{"formula": "amorphous In-Ga-Zn oxide (In:Ga:Zn = 1:1:2)", "case": "In atom (neighbours O at 2.03, 2.13, 2.22, 2.23, 2.28 and 2.31 Å; nearest metal Zn at 3.14 Å; 4.95 Å from the defect) at an O vacancy holding one H (charge 0; as H on metal; the missing O was bonded to 3 In and 1 Zn; nearest metals Zn at 1.9 Å, In at 2.2 Å, In at 2.8 Å, In at 3.4 Å and Zn at 3.8 Å)", "xc": "r²SCAN", "remark": "a learned potential made the glass; this form is never the stable one in HSE06", "s-projected atomic spin population (PAW sphere) [electrons]": 0.001, "atomic p spin population (PAW sphere) [electrons]": 0.001, "d-orbital spin population in the atom's PAW sphere [electrons]": 0.000}
{"formula": "reaction SiC* → C* + Si* on Si-terminated tetragonal MoSi2(112)", "xc": "rev-vdW-DF2", "remark": "not checked against measurements; the surface itself rearranges", "reaction energy for separately adsorbed reactants and products [eV]": 0.76}